Simulation summary

Within DFT-r2SCAN, La2Au3Ge (Fmmm) is found to have a volume of 24.1 Å³ per atom. Within r2SCAN+U, BaFeBP2O9 (P-1) is found to have a field gradient Vzz (B) of -1.27 ×10²¹ V/m², a field gradient's asymmetry (B) of 0.49, a quadrupole coupling size (B) of 1.25 MHz and a highest NQR line (B) of 0.647 MHz. Dy6FeTe2 (P-62m) was studied in r2SCAN+rVV10, where its elastic constant (C11) equals 106 GPa, its elastic constant (C12) equals 50.8 GPa, its elastic constant (C13) equals 38.8 GPa, its elastic constant (C33) equals 91.1 GPa and its elastic constant (C44) equals 51.0 GPa. Within DFT-r2SCAN, Ba5O(PO4)3 (P63/m) is found to have an electron effective mass of 25.00 electron masses.